First-principles data

At the DFT-r2SCAN level, GeMoTc6 in P-6m2 shows a bulk modulus of 290 GPa. At the r²SCAN+D3 level, BiTe3Zr in R3m shows a volume of 31.3 Å³/atom.